Computed values

At the r2SCAN level, Cu3 Li2 O8 Sb1 (R3̄) shows a mean Bader charge (Li) of 0.92 e, a mean Bader charge (Cu) of 1.34 e, a mean Bader charge (Sb) of 3.03 e and a mean Bader charge (O) of -1.11 e.
According to r2SCAN, ZrIr₆Ga₅ intermetallic (Cmmm) has a mean Bader charge (Zr) of 1.81 e, a mean Bader charge (Ir) of -0.96 e and a mean Bader charge (Ga) of 0.79 e.
According to r2SCAN, the barium lanthanum fluoride Ba₂LaF₈ (I4/mmm) has a mean Bader charge (Ba) of 1.74 e, a mean Bader charge (La) of 2.39 e and a mean Bader charge (F) of -0.73 e.
According to r2SCAN, Ta6Mo3Fe (P21/m) has a mean Bader charge (Ta) of 0.41 e, a mean Bader charge (Mo) of -0.58 e and a mean Bader charge (Fe) of -0.73 e.
At the r2SCAN level, Cs₃AuSn₄ intermetallic (Pmmn) shows a mean Bader charge (Cs) of 0.74 e, a mean Bader charge (Au) of -0.85 e and a mean Bader charge (Sn) of -0.34 e.
At the r2SCAN level, the silver titanium sulfide AgTi₂S₄ (Fd3̄m) shows a mean Bader charge (Ag) of 0.50 e, a mean Bader charge (Ti) of 1.82 e and a mean Bader charge (S) of -1.03 e.
According to r2SCAN, the platinum gold arsenide Pt₃AuAs₈ (R3̄) has a mean Bader charge (Pt) of -0.34 e, a mean Bader charge (Au) of -0.25 e and a mean Bader charge (As) of 0.16 e.
According to r2SCAN+rVV10, C₂₀H₁₄Br₂ (P2₁/c) has a mean Bader charge (C) of -0.02 e, a mean Bader charge (H) of 0.05 e and a mean Bader charge (Br) of -0.09 e.